DFT results

formula & system & functional & remark & ⁶⁷Zn NMR quadrupolar coupling parameter C_Q [MHz] \\
\hline
amorphous InGaZnO4 of low density (4.75 g/cm³) & Zn atom (bonded to 4 O at 1.90 to 2.17 Å), defect-free, quenched sample 2 & LAK on r2SCAN geometries & such values missed their lab check; a learned potential made the glass & 24.5 \\